{"compound": "low quartz (SiO2)", "system": "F on the O site paired with C on the Si site, total magnetic moment 0 μB for q = +1 and 1 μB for q = 0, metastable configuration at q = 0", "method": "hybrid DFT (HSE06)", "remark": "such values missed their lab check", "Franck–Condon shift dFC in charge state +1, from the geometry of charge state 0 [eV]": 2.57, "mean number of phonons emitted (Huang–Rhys factor) on relaxing in charge state +1 from the charge 0 geometry": 46, "effective vibrational energy ħΩ of the charge +1 state along the +1/0 configuration coordinate [meV]": 51, "Franck–Condon shift dFC in charge state 0, from the geometry of charge state +1 [eV]": 1.99, "mean number of phonons emitted (Huang–Rhys factor) on relaxing in charge state 0 from the charge +1 geometry": 32, "effective vibrational energy ħΩ of the charge 0 state along the +1/0 configuration coordinate [meV]": 57}
{"compound": "4H-SiC", "space_group": "No. 186", "system": "Si vacancy paired with a C antisite on the Si site, Si(h)–Si(h) pair, M = 1 μB (q = +1), M = 0 μB (q = 0)", "method": "DFT (r2SCAN)", "remark": "the same atoms are lower as another defect; may be a broken-symmetry spin state; the spin is unsure; from an extrapolated curve; such values missed their lab check", "Franck–Condon shift dFC in charge state +1, from the geometry of charge state 0 [eV]": 0.25, "mean number of phonons emitted (Huang–Rhys factor) on relaxing in charge state +1 from the charge 0 geometry": 5.2}
{"compound": "Si", "system": "substitutional Pt paired with substitutional B, net magnetization 1 μB (q = 0), 0 μB (q = -1)", "method": "DD-r²SCAN", "remark": "such values missed their lab check", "Franck–Condon shift dFC in charge state 0, from the geometry of charge state -1 [eV]": 0.09, "mean number of phonons emitted (Huang–Rhys factor) on relaxing in charge state 0 from the charge -1 geometry": 3.9, "effective vibrational energy ħΩ of the charge 0 state along the 0/-1 configuration coordinate [meV]": 23, "Franck–Condon shift dFC in charge state -1, from the geometry of charge state 0 [eV]": 0.09, "mean number of phonons emitted (Huang–Rhys factor) on relaxing in charge state -1 from the charge 0 geometry": 4.0, "effective vibrational energy ħΩ of the charge -1 state along the 0/-1 configuration coordinate [meV]": 24}
{"compound": "HfZrO4", "space_group": "No. 7", "system": "N on the O site, on the O sublattice with 2 Hf and 1 Zr neighbours, average bond length 2.11 Å, total magnetization 1 μB for q = +2 and 0 μB for q = +1, in a metastable structure at q = +2", "method": "HISS", "remark": "such values missed their lab check", "Franck–Condon shift dFC in charge state +2, from the geometry of charge state +1 [eV]": 1.47, "mean number of phonons emitted (Huang–Rhys factor) on relaxing in charge state +2 from the charge +1 geometry": 38, "effective vibrational energy ħΩ of the charge +2 state along the +2/+1 configuration coordinate [meV]": 34, "Franck–Condon shift dFC in charge state +1, from the geometry of charge state +2 [eV]": 1.50, "mean number of phonons emitted (Huang–Rhys factor) on relaxing in charge state +1 from the charge +2 geometry": 37, "effective vibrational energy ħΩ of the charge +1 state along the +2/+1 configuration coordinate [meV]": 36}
{"compound": "beta-Si3N4", "space_group": "No. 176", "system": "N vacancy paired with Al on the Si site, 3-fold Si-coordinated N site, mean distance 1.74 Å, total magnetic moment 1 μB for q = -1 and 0 μB for q = -2", "method": "DD-r²SCAN", "remark": "the pair isn't bound at some charges; such values missed their lab check", "Franck–Condon shift dFC in charge state -1, from the geometry of charge state -2 [eV]": 0.94, "mean number of phonons emitted (Huang–Rhys factor) on relaxing in charge state -1 from the charge -2 geometry": 16, "effective vibrational energy ħΩ of the charge -1 state along the -1/-2 configuration coordinate [meV]": 49, "Franck–Condon shift dFC in charge state -2, from the geometry of charge state -1 [eV]": 0.96, "mean number of phonons emitted (Huang–Rhys factor) on relaxing in charge state -2 from the charge -1 geometry": 16, "effective vibrational energy ħΩ of the charge -2 state along the -1/-2 configuration coordinate [meV]": 54}
{"compound": "Si2N2O", "space_group": "No. 36", "system": "Sb on the Si site, net magnetization 0 μB (q = +1), 1 μB (q = 0)", "method": "DFT (r2SCAN)", "remark": "such values missed their lab check", "Franck–Condon shift dFC in charge state +1, from the geometry of charge state 0 [eV]": 1.63, "mean number of phonons emitted (Huang–Rhys factor) on relaxing in charge state +1 from the charge 0 geometry": 55, "effective vibrational energy ħΩ of the charge +1 state along the +1/0 configuration coordinate [meV]": 26, "Franck–Condon shift dFC in charge state 0, from the geometry of charge state +1 [eV]": 1.64, "mean number of phonons emitted (Huang–Rhys factor) on relaxing in charge state 0 from the charge +1 geometry": 47, "effective vibrational energy ħΩ of the charge 0 state along the +1/0 configuration coordinate [meV]": 31}
{"compound": "GaAs", "system": "Ga vacancy paired with C on the As site, total magnetic moment 0 μB for q = 0 and 1 μB for q = -1, metastable configuration at q = -1", "method": "HISS", "remark": "the same atoms are lower as another defect; the pair isn't bound at some charges; such values missed their lab check", "Franck–Condon shift dFC in charge state 0, from the geometry of charge state -1 [eV]": 0.44, "mean number of phonons emitted (Huang–Rhys factor) on relaxing in charge state 0 from the charge -1 geometry": 33, "effective vibrational energy ħΩ of the charge 0 state along the 0/-1 configuration coordinate [meV]": 13, "Franck–Condon shift dFC in charge state -1, from the geometry of charge state 0 [eV]": 0.49, "mean number of phonons emitted (Huang–Rhys factor) on relaxing in charge state -1 from the charge 0 geometry": 36, "effective vibrational energy ħΩ of the charge -1 state along the 0/-1 configuration coordinate [meV]": 14}
{"compound": "monoclinic HfO2", "space_group": "No. 14", "system": "O vacancy paired with W on the Hf site, 3-fold Hf-coordinated O site, mean distance 2.08 Å, total magnetic moment 3 μB for q = -1 and 2 μB for q = -2", "method": "DFT (r2SCAN)", "remark": "the spin is unsure; such values missed their lab check", "Franck–Condon shift dFC in charge state -1, from the geometry of charge state -2 [eV]": 0.90, "mean number of phonons emitted (Huang–Rhys factor) on relaxing in charge state -1 from the charge -2 geometry": 28, "effective vibrational energy ħΩ of the charge -1 state along the -1/-2 configuration coordinate [meV]": 25, "Franck–Condon shift dFC in charge state -2, from the geometry of charge state -1 [eV]": 0.88, "mean number of phonons emitted (Huang–Rhys factor) on relaxing in charge state -2 from the charge -1 geometry": 25, "effective vibrational energy ħΩ of the charge -2 state along the -1/-2 configuration coordinate [meV]": 28}